Simulation summary

When an F atom (in a molecule with no bond to the surface; bonded to C; one of 3 alike) of intact adsorbed CF3COOH on non-crystalline Al2O3 carrying 7.2 OH per nm² of surface (surface coverage 0.90 nm⁻²) is calculated with HSE06 ΔSCF on r2SCAN+rVV10 geometries (remark: not checked against measurements; one small patch, and a learned potential made the glass; the surface is metastable, as it has a lower form; at best metastable, as a reacted form is lower), the F 1s core-level shift (CLS) from the line of F bound to C in gas-phase CF3COOH is -0.99 eV.

We ran r2SCAN ΔSCF on r2SCAN+rVV10 geometries on an F atom (in C5HF6O2; bonded to C; one of 6 alike) of reacted hexafluoroacetylacetone (enol) (split into C5HF6O2 (on Hf) and H (on O)) on hydroxylated monoclinic HfO2(-111), with 2.3 terminal OH and 2.3 bridging OH per nm² (coverage 0.76 per nm²) (remark: not checked against measurements; other products may be lower) and found that its ΔE_B(F 1s) vs. Hhfac(g) (F bound to C, 1.35 Å from its heavy neighbor) is -0.92 eV, its initial-state part of the F 1s shift (relative to F bonded to C in gaseous Hhfac, 1.35 Å from its heavy neighbour) is -0.08 eV and its final-state (screening) part of the F 1s shift (relative to F bonded to C in gaseous Hhfac, 1.35 Å from its heavy neighbour) is -0.84 eV.

We ran PBEsol ΔSCF on r2SCAN+rVV10 geometries on an F atom (bonded to Si of the surface) of reacted XeF2 (split into CH3FXe (with CH3 from the slab, with no bond to the surface) and F (on Si)) on α-cristobalite SiO2(101) with 4.9 Si-CH3 per nm² (coverage 0.61 per nm²) (remark: not checked against measurements; other products may be lower) and found that its F 1s core-level shift (CLS) from the line of F bound to Xe in gas-phase XeF2 is 0.12 eV.

When an F atom (bonded to B; one of 2 alike) of intact adsorbed BF3 on Ru(0001)-(2×2) with 0.25 ML of O in hcp sites (surface coverage 0.99 nm⁻²) is calculated with PBEsol ΔSCF on r2SCAN+rVV10 geometries (remark: not checked against measurements), the ΔE_B(F 1s) relative to B-bonded F in BF3 gas with the surface's pre-adsorption work function added is -4.25 eV.